DFT results

crystal & space group & case & method & result \\
\hline
Li$_8$Nb$_2$O$_9$ & No. 2 & interstitial H atom (H$_\text{i}$), in the growth that favours it most & r2SCAN with HSE06 band edges & formation energy with the Fermi level at midgap 0.48 eV \\
YVOSe$_2$(1 0 0) surface & No. 12 & outermost layer O, subsurface Y & r²SCAN & E$_{vac}$ − E$_F$ 2.95 eV \\